First-principles data

We ran r2SCAN+SOC on intermetallic Ta<sub>5</sub>Ru<sub>3</sub> (P4/mmm) (remark: doubtful: it includes the strain energy of another functional's geometry) and found that its formation energy from the elements is -0.33 eV per atom.
We ran HSE06 on the platinum silver palladium germanide Pt<sub>8</sub>AgPd<sub>3</sub>Ge<sub>4</sub> (Cm) and found that its formation energy from the elements is -0.45 eV per atom.
We ran r2SCAN on the lanthanum rhodium germanide LaRhGe (I4<sub>1</sub>md) and found that its formation energy from the elements is -0.97 eV per atom.
When a sheet of Po2Bi2S (R-3m) (1 layer) is calculated with r2SCAN+D3(BJ), the formation energy from the elements is -0.21 eV per atom.
When an ultrathin sheet of Nb<sub>2</sub>WS<sub>4</sub>Se<sub>2</sub> (Cm) (1L) is calculated with r2SCAN+D3(BJ), the formation energy from the elements is -0.98 eV per atom.
We ran PBEsol on Ba2GaSe (Cmcm) and found that its formation energy from the elements is -1.17 eV per atom.
We ran LDA on Pd2Au2Ag3 (C2/m) (remark: doubtful: it includes the strain energy of another functional's geometry) and found that its formation energy from the elements is -0.06 eV per atom.
We ran MACE-MPA-0+D3(BJ) (machine-learned potential) on the barium strontium hafnium sulfide BaSrHfS<sub>4</sub> (P2<sub>1</sub>/m) and found that its formation energy from the elements is -1.97 eV per atom.
When intermetallic TiAu<sub>2</sub>Cu (P4/mmm) is calculated with r2SCAN, the formation energy from the elements is -0.29 eV per atom.
We ran PET-OMat-S (machine-learned potential) on intermetallic Ru<sub>3</sub>Co<sub>2</sub>Cu (Amm2) and found that its formation energy from the elements is 0.20 eV per atom.
When intermetallic HfPd<sub>2</sub>Cu (I4/mmm) is calculated with r2SCAN, the formation energy from the elements is -0.65 eV per atom.
When RhIn2 (P-62m) is calculated with N12 (remark: doubtful: it includes the strain energy of another functional's geometry), the formation energy from the elements is -0.32 eV per atom.
When the cesium copper manganese chloride Cs<sub>2</sub>CuMnCl<sub>6</sub> (I4/mmm) is calculated with r2SCAN, the formation energy from the elements is -1.68 eV per atom.
When ordered Ba<sub>0.5</sub>Ca<sub>1.5</sub>Ge (Pmc2<sub>1</sub>) is calculated with optPBE-vdW (remark: doubtful: it includes the strain energy of another functional's geometry), the formation energy from the elements is -0.65 eV per atom.
When intermetallic Mg<sub>4</sub>Au<sub>6</sub>InHg (P2/m) is calculated with PBEsol, the formation energy from the elements is -0.44 eV per atom.
We ran rVV10 on an ultrathin sheet of ordered WSe<sub>1.5</sub>Te<sub>0.5</sub> (P2/m) (1L) and found that its formation energy from the elements is -0.23 eV per atom.
When HfTi3V2Ta4C10 (Pm) is calculated with HSE06, the formation energy from the elements is -0.80 eV per atom.
When intermetallic PdCu<sub>2</sub>Al (F-43m) is calculated with r2SCAN, the formation energy from the elements is -0.40 eV per atom.
We ran HSE06 on Ta3Ni2 (I4/mmm) (remark: doubtful: it includes the strain energy of another functional's geometry) and found that its formation energy from the elements is -0.17 eV per atom.
We ran PBEsol on intermetallic VZnGa<sub>2</sub> (I-4m2) and found that its formation energy from the elements is -0.16 eV per atom.
When Pt6Ga8Ge (R-3) is calculated with r2SCAN+SOC (remark: doubtful: it includes the strain energy of another functional's geometry), the formation energy from the elements is -0.56 eV per atom.
We ran LDA on the scandium titanium nitride ScTi<sub>2</sub>N<sub>3</sub> (Immm) (remark: doubtful: it includes the strain energy of another functional's geometry) and found that its formation energy from the elements is -2.29 eV per atom.
We ran TM on the strontium calcium ruthenium oxide Sr<sub>3</sub>CaRu<sub>2</sub>O<sub>9</sub> (P2<sub>1</sub>/c) (remark: not the ground state; doubtful: it includes the strain energy of another functional's geometry) and found that its formation energy from the elements is -2.21 eV per atom.
We ran LDA on the zirconium palladium sulfide Zr<sub>2</sub>PdS<sub>6</sub> (P-1) (remark: doubtful: it includes the strain energy of another functional's geometry) and found that its formation energy from the elements is -1.21 eV per atom.
We ran HSE06 on CaCu<sub>3</sub>Si<sub>4</sub>O<sub>12</sub> (Im-3) and found that its formation energy from the elements is -2.14 eV per atom.
When intermetallic ScIrGa (Pnma) is calculated with optB86b-vdW (remark: doubtful: it includes the strain energy of another functional's geometry), the formation energy from the elements is -0.87 eV per atom.
When MgCdZnSe<sub>2</sub>S (C2) is calculated with WC (remark: doubtful: it includes the strain energy of another functional's geometry), the formation energy from the elements is -0.85 eV per atom.
When ordered Sr<sub>0.5</sub>Ca<sub>2.5</sub>Zn<sub>2</sub> (P4/mmm) is calculated with r2SCAN, the formation energy from the elements is -0.17 eV per atom.
When LaFeCN (P4/nmm) is calculated with HSE06 (remark: doubtful: it includes the strain energy of another functional's geometry), the formation energy from the elements is -0.20 eV per atom.
When intermetallic W<sub>4</sub>Cr<sub>5</sub> (I4/mmm) is calculated with r2SCAN+rVV10, the formation energy from the elements is 0.23 eV per atom.
When LaYRu2Pb2Si2 (P-1) is calculated with SG4 (remark: doubtful: it includes the strain energy of another functional's geometry), the formation energy from the elements is -0.67 eV per atom.
We ran r2SCAN on the plutonium platinum silicide PuPt<sub>2</sub>Si<sub>2</sub> (P4/nmm) (remark: not the ground state; doubtful: it includes the strain energy of another functional's geometry) and found that its formation energy from the elements is -1.06 eV per atom.